First-principles data

We ran r2SCAN+rVV10//rev-vdW-DF2 on the net reaction TiBr4(g) + 2SiHCl3(g) + 4H2(g) = TiSi2(s) + 4HBr(g) + 6HCl(g) (remark: this method missed its lab check, putting depositions too far uphill) and found that its electronic energy change of the reaction, ΔE is 8.21 eV, its Gibbs reaction energy at 200 °C, all gases at 1 bar each is 6.12 eV, its Gibbs reaction energy at 300 °C, all gases at 1 bar each is 5.71 eV and its Gibbs reaction energy at 400 °C, all gases at 1 bar each is 5.29 eV.
We ran r2SCAN-D4/SMD//B3LYP-D4 on the aqueous cleavage of the Si-Sb bond of SiF3-SbH2 (a cluster model of antimony-doped silicon) by HF (with 3 extra explicit water molecules and 1 M etchant, via an associative route) (remark: this method missed its lab check) and found that its G(reactant complex) − G(separated reactants) at 25 °C is 29.9 kJ mol⁻¹, its Gibbs free energy of the first transition state (Si-F bond formation and H transfer) relative to the separated reactants at 25 °C is 32.0 kJ mol⁻¹, its relative Gibbs energy of intermediate 1 (adduct, 25 °C, separated reactants = 0) is 6.1 kJ mol⁻¹, its Gibbs free energy change ΔG on going from the separated reactants to the second TS (Si–O bond formation) at 25 °C is 45.0 kJ mol⁻¹, its second-intermediate free energy referenced to the free reactants (adduct, 25 °C) is 34.1 kJ mol⁻¹ and its Gibbs free energy of the third transition state (Si–Sb cleavage with 2 H transfers) relative to the separated reactants at 25 °C is 53.4 kJ mol⁻¹.
When a free-standing 0.58 nm diameter [111] nanowire of ScAl in Pm-3m (8 atoms per repeat, as Al4Sc4) is calculated with r²SCAN (remark: this method missed its lab check on elements' work functions; partly reconstructed from the ideal cut; magnetic here, unlike the bulk, perhaps spuriously), the work function Φ is 3.04 eV.
When a free-standing 0.79 nm thick (100) film of PtAl2 in Fm-3m (5 atomic planes, top and bottom surfaces terminated by aluminum) is calculated with r²SCAN (remark: not checked against measurements), the formation energy per atom relative to the bulk compound at 0 K (chemical potential of excess atoms taken from aluminum metal) is 0.379 eV/atom and the 0 K surface excess energy per nominal area with a metallic Al reservoir for off-stoichiometric atoms is 1.39 J m-2.
We ran r2SCAN on HSE06 geometries on a complex of a substitutional magnesium impurity at the silicon site and a substitutional phosphorus impurity at the silicon site in 4H-SiC (4H polytype, q = +1, S = 1, Si(k)–Si(k) sites, near-C1 symmetry) and found that its spin population summed over all C atoms is 1.85 electrons, its spin population summed over all Mg atoms is 0.10 electrons, its spin population summed over all P atoms is 0.00 electrons and its spin population summed over all Si atoms is 0.05 electrons.
When interstitial O at the coincidence heterointerface joining Al-terminated θ-phase CuAl2(001) to Ta-terminated WC-structured TaN(0001) (one solute per 1.08 nm² of interface, lattice-matched at 3:15 surface cells with a 15° twist, mismatch strain of 0.1% and -3.7% taken up by TaN) is calculated with r²SCAN (remark: not checked against measurements; an idealized interface, with no sites tried inside the TaN), the E_seg,min (bulk interstitial reference in CuAl2, negative = bound) is -0.76 eV.
We ran RPBE on rescaled r2SCAN geometries on C trapped at a vacancy of W in WN in Pm-3m (remark: not checked against measurements) and found that its log₁₀(N_vac/N_host) for a trapped C fraction of 0.5 at T = 100 °C is -15.1, its log₁₀(N_vac/N_host) for a trapped C fraction of 0.5 at T = 400 °C is -8.8 and its log₁₀(N_vac/N_host) for a trapped C fraction of 0.5 at T = 800 °C is -5.9.
When the reaction 1/2 Cl2(g) → Cl(surface) on initially bare Rh(100), after adsorbing 3.5 Cl per nm² (1.15 nm² cell) is calculated with r2SCAN+rVV10 (remark: this method missed its lab check; its electronic state is in doubt), the integral reaction energy at this coverage, averaged from zero coverage is -2.72 eV and the mean ΔE_rxn from 0.9 nm⁻² up to this coverage is -2.71 eV.
We ran ωB97M-V//r2SCAN+rVV10 on SiMe3Cl adsorbed on fluorinated monoclinic ZrO2(001), with 7.5 bridging F per nm² (coverage 0.93 per nm², reacted: split into SiC3H9 (on O) and Cl (on Zr), 1 Si-Cl bond opened) (remark: not checked against measurements; other products may be lower) and found that its energy of reactive adsorption from the gas phase, negative for exothermic adsorption is -1.49 eV.
When a free-standing 1.83 nm thick (112) film of Al3Ti in I4/mmm (D022-type, 8 atomic planes) is calculated with PBEsol on rescaled r2SCAN geometries (remark: functionals differ widely on its moments), the electronic density of states at the Fermi energy, N(E_F) is 0.518 states/(eV atom).
When O at the Σ = 9 (221)[1-10] symmetric tilt grain boundary in bcc W (boundary loaded with 1.11 solute atoms per nm²) is calculated with r²SCAN (remark: this method missed its lab check), the impurity segregation energy at its preferred segregation site, relative to its preferred site in bulk tungsten (negative if bound) is -3.54 eV.
When ZnO in the flat-layer P6_3/mmc-type hexagonal structure (planarity imposed), 25% of cation sites occupied by Be (film constrained in plane to the (0001) net of the wurtzite phase, equibiaxial strain +1%, alloy modeled by one Zn36Be12O48 SQS) is calculated with LDA (remark: not checked against measurements), the a lattice parameter is 3.085 Å and the unit-cell parameter c is 4.844 Å.